Computed values

We ran the study of doping limits (r2SCAN+rVV10, against HSE06's band edges) on SrSb2S4 (space group P21/c) and found that its E_CBM − E_pin for n-type doping is 0.77 eV, its p-type pinning energy relative to the VBM is 0.19 eV and its lower of the n-type and p-type doping limits is 0.19 eV.

We ran HSE06 (with r2SCAN's spin-orbit coupling added) on hexagonal BaGeTeO6 (space group P-6c2, hexagonal) (gap: HSE06, wavelength: 589, thickness: 500) and found that its theoretical band-gap energy (incl. SOC) is 4.95 eV and its theoretical difference between the minimum direct and fundamental band gaps including spin–orbit coupling is 0.30 eV.

When CaSnO3 (space group Cmcm) is calculated with r2SCAN, the E_form is -2.47 eV per atom.

When orthorhombic GaPt3Y4(001) (space group Pmm2, orthorhombic) is calculated with r2SCAN, the surface energy γ is 1.00 J/m^2.

When a neutral vacancy on the N sublattice in WC-type NbN (space group P-6m2, hexagonal) is calculated with r2SCAN with the RPA's correction, the nitrogen vacancy energy E_vac with the random-phase approximation (RPA) correction is 4.50 eV.

When monoclinic BiZr3Te (space group P21/m, monoclinic) is calculated with r2SCAN+rVV10, the density is 8.25 g/cc, the E_compound − E_competing phases is 20 meV per atom, the crystal binding energy relative to isolated atoms is 5.28 eV per atom and the density of states at the Fermi energy is 0.57 per eV per atom.

We ran RPBE on tetragonal Ni2TmGe2(103) (space group I4/mmm, tetragonal) and found that its ΔE_ads of undissociated CO2 at the RPBE level is -0.70 eV.

We ran r2SCAN on CaCu5-type Ni5La and found that its average energy of a set of vacancies is 1.20 eV.

We ran r2SCAN on orthorhombic Ni3La2Ge5 (space group Ibam, orthorhombic) and found that its E_form is -0.69 eV per atom.

We ran r2SCAN on rhombohedral PtIr (space group R-3m, rhombohedral) and found that its E_form is 0.09 eV per atom.

We ran r2SCAN+rVV10 on tetragonal ordered CdSe0.2S0.8 (space group I-4m2, tetragonal) and found that its shear modulus μ is 16 GPa and its Young modulus is 43 GPa.

When chalcopyrite InCuTe2 is calculated with r2SCAN+rVV10, the density is 6.04 g/cc, the E_compound − E_competing phases is -27 meV per atom and the crystal binding energy relative to isolated atoms is 3.28 eV per atom. When it is measured, the density is 6.1 g/cm³ (chalcopyrite) and the cohesive energy is 2.78 eV per atom (mass spectrometry).